r²SCAN+rVV10 predicts that stannite CuZn2GaSe4 has a mass density of 5.47 g/cm³, an energy relative to the most stable decomposition products of 4 meV per atom and an E_coh of 3.35 eV atom⁻¹.
r²SCAN+rVV10 predicts that LiYbBi (#62) has a mass density of 8.71 g/cm³, an energy relative to the most stable decomposition products of -61 meV per atom, an E_coh of 3.03 eV atom⁻¹ and a density of states at the Fermi level of 0.22 per eV per atom.
HSEsol predicts that Rb2NaCeF6 (#225) (remark: the magnetic order is undecided) has a total magnetic moment per atom of 0.10 μ_B/atom.
HSE06 gives MgTeO4 (P21/c) a theoretical minimum direct energy gap of 3.30 eV and a theoretical Eg^SOC of 3.31 eV.